Computed values

GGA-PBEsol gives tetragonal ordered Nb0.25Ta0.75 (space group P4/mmm) a bulk modulus of 202 GPa.
GGA-PBEsol gives trigonal ordered Ga0.5Sc0.5N (space group P3m1) a bulk modulus of 157 GPa.
PET-OMAD-S (machine-learned potential) gives cubic PtAuCu6 intermetallic (space group Fm-3m) a bulk modulus of 172 GPa.
GGA-PBEsol gives Cu (at 3 gigapascals) a bulk modulus of 180 GPa. When Cu (fcc, Fm-3m) at ambient pressure is measured, the bulk modulus is 140 GPa.
PET-OMAD-S (machine-learned potential) predicts that CaO (calcium oxide) (at 16 gigapascals) has a bulk modulus of 174 GPa. When CaO (rock salt, Fm-3m) at ambient pressure is measured, the bulk modulus is 117 GPa (298 K, adiabatic, pulse ultrasonics).
GGA-PBEsol gives zinc-blende AlAs (space group F-43m) (-3% uniaxial strain along [110]) a bulk modulus of 77 GPa. As measured, unstrained AlAs (zincblende, F-43m) has a bulk modulus of 77 GPa.
GGA-PBEsol predicts that LuTi3N4 (space group Pm-3m) has a bulk modulus of 261 GPa.
GGA-PBE predicts that MgO (space group Fm-3m) has a bulk modulus of 150 GPa. Experimentally, it has a bulk modulus of 160 GPa (periclase, single crystal, 298 K, adiabatic).
GGA-PBEsol predicts that tetragonal ordered K0.5Li0.5F (space group P4/mmm) has a bulk modulus of 42 GPa.
DFT-LDA gives L10 PdAu a bulk modulus of 208 GPa.
GGA-PBEsol gives cubic ordered Mg0.25Zn0.75S (space group P-43m) a bulk modulus of 72 GPa.
PET-OMAD-S+D3(BJ) (machine-learned potential) predicts that tetragonal InAl2AsSb2 (space group I-4m2) has a bulk modulus of 57 GPa.